DFT results

glassy Al$_{0.67}$Ba$_{0.33}$O$_{1.335}$ by r2SCAN+rVV10 (remark: a learned potential made the glass; this method failed its lab check; its conductivities tend to be low) -> Allen-Feldman thermal conductivity at 300 K 0.689 W/(m K), thermal diffusivity at 300 K 0.362 mm²/s
glassy SiZrO$_{x}$N$_{y}$ (Si:Zr = 83:17, O:N = 84:16) by r2SCAN+rVV10 (remark: a learned potential made the glass; this method failed its lab check; its conductivities tend to be low) -> Allen-Feldman thermal conductivity at 300 K 0.818 W/(m K), thermal diffusivity at 300 K 0.450 mm²/s
glassy Hf$_{0.83}$Si$_{0.17}$O$_{2}$ by r2SCAN+rVV10 (remark: a learned potential made the glass; this method failed its lab check; its conductivities tend to be low) -> Allen-Feldman thermal conductivity at 300 K 0.778 W/(m K), thermal diffusivity at 300 K 0.318 mm²/s
amorphous Hf70Ga30 oxide by r2SCAN+rVV10 (remark: a learned potential made the glass; this method failed its lab check; its conductivities tend to be low) -> Allen-Feldman thermal conductivity at 300 K 0.801 W/(m K), thermal diffusivity at 300 K 0.315 mm²/s
glassy In$_{0.38}$Al$_{0.29}$Sn$_{0.17}$Ga$_{0.16}$O$_{1.585}$ by r2SCAN+rVV10 (remark: a learned potential made the glass; this method failed its lab check; its conductivities tend to be low) -> Allen-Feldman thermal conductivity at 300 K 0.817 W/(m K), thermal diffusivity at 300 K 0.326 mm²/s
glassy Si$_{0.09}$Te$_{0.62}$Se$_{0.29}$ by r2SCAN+rVV10 (remark: a learned potential made the glass; this method failed its lab check; its conductivities tend to be low) -> Allen-Feldman thermal conductivity at 300 K 0.129 W/(m K), thermal diffusivity at 300 K 0.111 mm²/s
glassy SiLaO$_{x}$N$_{y}$ (Si:La = 83:17, O:N = 53:47) by r2SCAN+rVV10 (remark: a learned potential made the glass; this method failed its lab check; its conductivities tend to be low) -> Allen-Feldman thermal conductivity at 300 K 0.875 W/(m K), thermal diffusivity at 300 K 0.450 mm²/s
glassy La$_{0.5}$Nb$_{0.24}$Zr$_{0.21}$Hf$_{0.05}$O$_{1.87}$ by r2SCAN+rVV10 (remark: a learned potential made the glass; this method failed its lab check; its conductivities tend to be low) -> Allen-Feldman thermal conductivity at 300 K 0.767 W/(m K), thermal diffusivity at 300 K 0.342 mm²/s
glassy In$_{0.55}$Zn$_{0.24}$Zr$_{0.21}$O$_{1.485}$ by r2SCAN+rVV10 (remark: a learned potential made the glass; this method failed its lab check; its conductivities tend to be low) -> Allen-Feldman thermal conductivity at 300 K 0.835 W/(m K), thermal diffusivity at 300 K 0.332 mm²/s
glassy In$_{0.36}$Zn$_{0.36}$Sn$_{0.28}$O$_{1.46}$ by r2SCAN+rVV10 (remark: a learned potential made the glass; this method failed its lab check; its conductivities tend to be low) -> Allen-Feldman thermal conductivity at 300 K 0.777 W/(m K), thermal diffusivity at 300 K 0.306 mm²/s
glassy P$_{0.13}$Se$_{0.87}$ by r2SCAN+rVV10 (remark: a learned potential made the glass; this method failed its lab check; its conductivities tend to be low) -> Allen-Feldman thermal conductivity at 300 K 0.140 W/(m K), thermal diffusivity at 300 K 0.109 mm²/s
glassy Zn$_{0.69}$W$_{0.19}$Ge$_{0.12}$O$_{1.5}$ by r2SCAN+rVV10 (remark: a learned potential made the glass; this method failed its lab check; its conductivities tend to be low) -> Allen-Feldman thermal conductivity at 300 K 0.617 W/(m K), thermal diffusivity at 300 K 0.250 mm²/s
glassy Al$_{0.79}$Zr$_{0.21}$O$_{1.605}$ by r2SCAN+rVV10 (remark: a learned potential made the glass; this method failed its lab check; its conductivities tend to be low) -> Allen-Feldman thermal conductivity at 300 K 1.32 W/(m K), thermal diffusivity at 300 K 0.525 mm²/s
glassy Nb$_{0.53}$La$_{0.47}$O$_{2.03}$ by r2SCAN+rVV10 (remark: a learned potential made the glass; this method failed its lab check; its conductivities tend to be low) -> Allen-Feldman thermal conductivity at 300 K 0.690 W/(m K), thermal diffusivity at 300 K 0.316 mm²/s
glassy In$_{2}$O$_{3}$–SnO$_{2}$–ZnO (80.5 mol% In$_{2}$O$_{3}$, 16.5 mol% SnO$_{2}$, 3.1 mol% ZnO) by r2SCAN+rVV10 (remark: a learned potential made the glass; this method failed its lab check; its conductivities tend to be low) -> Allen-Feldman thermal conductivity at 300 K 0.813 W/(m K), thermal diffusivity at 300 K 0.326 mm²/s
amorphous Zn69Ga22In9 oxide by r2SCAN+rVV10 (remark: a learned potential made the glass; this method failed its lab check; its conductivities tend to be low) -> Allen-Feldman thermal conductivity at 300 K 0.762 W/(m K), thermal diffusivity at 300 K 0.289 mm²/s
glassy SiAlHfO$_{x}$N$_{y}$ (Si:Al:Hf = 40:31:29, O:N = 90:10) by r2SCAN+rVV10 (remark: a learned potential made the glass; this method failed its lab check; its conductivities tend to be low) -> Allen-Feldman thermal conductivity at 300 K 0.752 W/(m K), thermal diffusivity at 300 K 0.348 mm²/s
glassy Ge$_{0.72}$Si$_{0.15}$Bi$_{0.13}$O$_{1.935}$ by r2SCAN+rVV10 (remark: a learned potential made the glass; the cells have voids; this method failed its lab check; its conductivities tend to be low) -> Allen-Feldman thermal conductivity at 300 K 0.490 W/(m K), thermal diffusivity at 300 K 0.271 mm²/s
amorphous Ag6Te87Se7 by r2SCAN+rVV10 (remark: a learned potential made the glass; this method failed its lab check; its conductivities tend to be low) -> Allen-Feldman thermal conductivity at 300 K 0.154 W/(m K), thermal diffusivity at 300 K 0.131 mm²/s
glassy Zn$_{0.6}$Si$_{0.2}$W$_{0.2}$O$_{1.6}$ by r2SCAN+rVV10 (remark: a learned potential made the glass; this method failed its lab check; its conductivities tend to be low) -> Allen-Feldman thermal conductivity at 300 K 0.599 W/(m K), thermal diffusivity at 300 K 0.257 mm²/s
glassy Zn$_{0.65}$Zr$_{0.28}$Ga$_{0.07}$O$_{1.315}$ by r2SCAN+rVV10 (remark: a learned potential made the glass; this method failed its lab check; its conductivities tend to be low) -> Allen-Feldman thermal conductivity at 300 K 0.899 W/(m K), thermal diffusivity at 300 K 0.333 mm²/s
amorphous In94Zn6 oxide by r2SCAN+rVV10 (remark: a learned potential made the glass; this method failed its lab check; its conductivities tend to be low) -> Allen-Feldman thermal conductivity at 300 K 0.805 W/(m K), thermal diffusivity at 300 K 0.325 mm²/s
glassy Si$_{0.44}$Te$_{0.56}$ by r2SCAN+rVV10 (remark: a learned potential made the glass; this method failed its lab check; its conductivities tend to be low) -> Allen-Feldman thermal conductivity at 300 K 0.129 W/(m K), thermal diffusivity at 300 K 0.115 mm²/s
glassy In$_{0.71}$Al$_{0.22}$Zn$_{0.07}$O$_{1.465}$ by r2SCAN+rVV10 (remark: a learned potential made the glass; this method failed its lab check; its conductivities tend to be low) -> Allen-Feldman thermal conductivity at 300 K 0.777 W/(m K), thermal diffusivity at 300 K 0.310 mm²/s